Within rev-vdW-DF2, subsurface interstitial N under the Ni/Si-terminated NiSi(111) surface (axes b < a < c, 1.3 N atoms/nm², most stable site 2.15 to 4.3 Å deep) is found to have a largest displacement of a host atom of 0.60 Å and a strain energy of the host lattice of 1.05 eV.